When ScSbS (space group P4/nmm) (on the lattice of ScAsS) is calculated with WC (remark: doubtful: the k-mesh, or the interpolation on it, may be too coarse), the average DOS within approximately ±0.2 eV of the Fermi level is 0.092 states/eV per atom.
We ran vdW-DF-cx on MnIr2Al3 (space group P4/mmm) and found that its average DOS within approximately ±0.2 eV of the Fermi level is 0.453 states/eV per atom, its spin polarization ratio near the Fermi energy is -73.11 % and its largest single-site spin moment (m_max) is 1.629 μ_B.
We ran HSEsol+SOC on Ti2Nb5 (space group C2/m) and found that its average DOS within approximately ±0.2 eV of the Fermi level is 1.157 states/eV per atom.
We ran r²SCAN+rVV10 on Cr2PdTe6 (space group P-31m) (ε = +1% along [11-20], all other strain components zero) and found that its average DOS within approximately ±0.2 eV of the Fermi level is 0.387 states/eV per atom, its spin polarization ratio near the Fermi energy is 20.44 %, its largest single-site spin moment (m_max) is 3.118 μ_B, its E_strain is 0.506 meV atom⁻¹ and its uniaxial stress σ (positive in tension) is 0.690 GPa.
We ran DFT (r2SCAN) on Au4AgSn (space group Cmmm) and found that its average DOS within approximately ±0.2 eV of the Fermi level is 0.297 states/eV per atom.
When MnPd6Au2 (space group C2/m) is calculated with DFT (r2SCAN), the average DOS within approximately ±0.2 eV of the Fermi level is 0.749 states/eV per atom, the spin polarization ratio near the Fermi energy is -19.53 % and the largest single-site spin moment (m_max) is 4.203 μ_B.
We ran vdW-DF-cx on WAl2Mo2C5 (space group R3m) and found that its average DOS within approximately ±0.2 eV of the Fermi level is 0.382 states/eV per atom.
We ran DFT (r2SCAN) on Zr3Cu4SiGe (space group P-6) and found that its average DOS within approximately ±0.2 eV of the Fermi level is 0.348 states/eV per atom.
We ran r²SCAN+rVV10 on HfSnSe2Te2 (space group Cm) and found that its average DOS within approximately ±0.2 eV of the Fermi level is 0.197 states/eV per atom.
When Sr2SnTe5 (space group Cm) is calculated with AM05, the average DOS within approximately ±0.2 eV of the Fermi level is 0.124 states/eV per atom.
We ran DFT (PBEsol) on HfZrTa2NbC5 (space group Imm2) (-1.5% equibiaxial strain in (001)) and found that its average DOS within approximately ±0.2 eV of the Fermi level is 0.313 states/eV per atom, its E_strain is 10.71 meV atom⁻¹ and its mean biaxial stress (tension positive) is -10.13 GPa.
We ran DFT (r2SCAN) on Fe2Pd2Ni3 (space group C2/m) (+0.8% equibiaxial strain in (001)) and found that its average DOS within approximately ±0.2 eV of the Fermi level is 0.808 states/eV per atom, its spin polarization ratio near the Fermi energy is -68.65 % and its largest single-site spin moment (m_max) is 3.138 μ_B.
We ran DFT (PBEsol) on FeNbF6 (space group Fm-3m) (at 6 GPa) and found that its average DOS within approximately ±0.2 eV of the Fermi level is 0.533 states/eV per atom, its spin polarization ratio near the Fermi energy is -100 % and its largest single-site spin moment (m_max) is 3.494 μ_B.
When VMo3Au2 (space group P1) is calculated with DFT (PBEsol), the average DOS within approximately ±0.2 eV of the Fermi level is 0.728 states/eV per atom.
When Sc5Ag4Cd (space group P4/mmm) is calculated with optB86b-vdW, the average DOS within approximately ±0.2 eV of the Fermi level is 0.921 states/eV per atom.
We ran WC on BaPbSnBiO6 (space group F-43m) and found that its average DOS within approximately ±0.2 eV of the Fermi level is 0.113 states/eV per atom.